Ba3InRhO6 (R-3c) by r²SCAN -> rms vibrational amplitude of barium along a single axis at T = 298 K 0.079 Å, rms vibrational amplitude of indium along a single axis at T = 298 K 0.069 Å, rms vibrational amplitude of rhodium along a single axis at T = 298 K 0.060 Å, rms vibrational amplitude of oxygen along a single axis at T = 298 K 0.085 Å
L10 MnPt by r²SCAN -> rms vibrational amplitude of manganese along a single axis at T = 298 K 0.067 Å, rms vibrational amplitude of platinum along a single axis at T = 298 K 0.062 Å
Ta3Ge (P42/n) by r²SCAN -> rms vibrational amplitude of tantalum along a single axis at T = 298 K 0.061 Å, rms vibrational amplitude of germanium along a single axis at T = 298 K 0.062 Å
BaFeTeO₆ (P312) by r²SCAN+U (remark: Force constants that were fitted to randomly displaced supercells do give a clearly imaginary mode, which these waves may have missed) -> rms vibrational amplitude of barium along a single axis at T = 298 K 0.099 Å, rms vibrational amplitude of iron along a single axis at T = 298 K 0.081 Å, rms vibrational amplitude of tellurium along a single axis at T = 298 K 0.076 Å, rms vibrational amplitude of oxygen along a single axis at T = 298 K 0.101 Å
LaCuS2 (P21/c) by r²SCAN -> rms vibrational amplitude of lanthanum along a single axis at T = 298 K 0.083 Å, rms vibrational amplitude of copper along a single axis at T = 298 K 0.133 Å, rms vibrational amplitude of sulfur along a single axis at T = 298 K 0.088 Å
PrPtAl (Pnma) by r²SCAN -> rms vibrational amplitude of praseodymium along a single axis at T = 298 K 0.089 Å, rms vibrational amplitude of platinum along a single axis at T = 298 K 0.089 Å, rms vibrational amplitude of aluminum along a single axis at T = 298 K 0.095 Å
YBO₃ (Cmcm) by r²SCAN -> rms vibrational amplitude of yttrium along a single axis at T = 298 K 0.060 Å, rms vibrational amplitude of boron along a single axis at T = 298 K 0.062 Å, rms vibrational amplitude of oxygen along a single axis at T = 298 K 0.070 Å
Ba₃Nb₂O₇ (I4/mmm) by r²SCAN -> rms vibrational amplitude of barium along a single axis at T = 298 K 0.080 Å, rms vibrational amplitude of niobium along a single axis at T = 298 K 0.057 Å, rms vibrational amplitude of oxygen along a single axis at T = 298 K 0.083 Å
Ca₂MgSbAs (Cmc2₁) by r²SCAN+rVV10 -> rms vibrational amplitude of calcium along a single axis at T = 298 K 0.110 Å, rms vibrational amplitude of magnesium along a single axis at T = 298 K 0.103 Å, rms vibrational amplitude of antimony along a single axis at T = 298 K 0.094 Å, rms vibrational amplitude of arsenic along a single axis at T = 298 K 0.102 Å
MnPS₃ (P3̄1m) by r²SCAN+rVV10 -> rms vibrational amplitude of manganese along a single axis at T = 298 K 0.123 Å, rms vibrational amplitude of phosphorus along a single axis at T = 298 K 0.095 Å, rms vibrational amplitude of sulfur along a single axis at T = 298 K 0.108 Å
LaMg2Ni (Cmcm) by r²SCAN -> rms vibrational amplitude of lanthanum along a single axis at T = 298 K 0.110 Å, rms vibrational amplitude of magnesium along a single axis at T = 298 K 0.109 Å, rms vibrational amplitude of nickel along a single axis at T = 298 K 0.123 Å
NZP-type RbZr₂(PO₄)₃ by r²SCAN -> rms vibrational amplitude of rubidium along a single axis at T = 298 K 0.189 Å, rms vibrational amplitude of zirconium along a single axis at T = 298 K 0.065 Å, rms vibrational amplitude of phosphorus along a single axis at T = 298 K 0.072 Å, rms vibrational amplitude of oxygen along a single axis at T = 298 K 0.114 Å
Zn4B6O12Te (I-43m) by r²SCAN -> rms vibrational amplitude of zinc along a single axis at T = 298 K 0.076 Å, rms vibrational amplitude of boron along a single axis at T = 298 K 0.062 Å, rms vibrational amplitude of oxygen along a single axis at T = 298 K 0.068 Å, rms vibrational amplitude of tellurium along a single axis at T = 298 K 0.079 Å
Mg₄B₆O₁₂S (I4̄3m) by r²SCAN -> rms vibrational amplitude of magnesium along a single axis at T = 298 K 0.078 Å, rms vibrational amplitude of boron along a single axis at T = 298 K 0.064 Å, rms vibrational amplitude of oxygen along a single axis at T = 298 K 0.072 Å, rms vibrational amplitude of sulfur along a single axis at T = 298 K 0.080 Å
Ba₄Mn₃ZrO₁₂ (R3̄m) by r²SCAN+U -> rms vibrational amplitude of barium along a single axis at T = 298 K 0.080 Å, rms vibrational amplitude of manganese along a single axis at T = 298 K 0.057 Å, rms vibrational amplitude of zirconium along a single axis at T = 298 K 0.056 Å, rms vibrational amplitude of oxygen along a single axis at T = 298 K 0.081 Å
LaZrSbO₆ (P312) by r²SCAN -> rms vibrational amplitude of lanthanum along a single axis at T = 298 K 0.082 Å, rms vibrational amplitude of zirconium along a single axis at T = 298 K 0.073 Å, rms vibrational amplitude of antimony along a single axis at T = 298 K 0.065 Å, rms vibrational amplitude of oxygen along a single axis at T = 298 K 0.089 Å